[PBEsol ΔSCF on r2SCAN+rVV10 geometries] clean RuAl(110), surface Ru atom (bonded to 6 Al and 4 Ru, and to Ru of the adsorbate; 0.1 Å above the adsorbate-free surface's top heavy atom; Ru-Al 2.56 to 2.66 Å, Ru-Ru 2.97 to 3.07 Å, Ru-adsorbate Ru 2.35 Å) beside intact adsorbed (benzene)(1,3-cyclohexadiene)ruthenium, 1.00 nm⁻² coverage (remark: its lab check passed, but had no case like this; partly dissociated, with a bond stretched by over 18%; at best metastable, as a reacted form is lower): core-level Ru 3d5/2 binding-energy shift (relative to the substrate's own line) = 0.39 eV